Simulation summary

At the PET-OMat-S (machine-learned potential) level, SnSi5C2 (P-42m) (remark: doubtful: the cell and its end members may not have kept one structure) shows an energy of mixing from Sn3Si5 and Si5C3 in the P-43m structure of 244.3 meV/atom.